Simulation summary

- BeNi2O4 [Fd-3m, cubic]: PBE+U formation energy -1.51 eV/atom
- infinite-layer CuO2Sr: DFT (PBEsol) density of states within about 0.2 eV of the Fermi level 0.179 states/eV per atom, mean Fermi velocity 6.729 10⁵ m/s, shear modulus (Hill average) 69.99 GPa, Young's modulus (Hill average) 176.4 GPa, elastic constant C11 264.0 GPa, elastic constant C12 131.5 GPa
- InSbSeTe [Ima2, orthorhombic]: DFT (PBEsol) formation energy -0.11 eV/atom
- Bi2In3Sb2ScTe12, two-dimensional crystal, under an in-plane biaxial strain of +3%: r2SCAN+rVV10 electron affinity 5.12 eV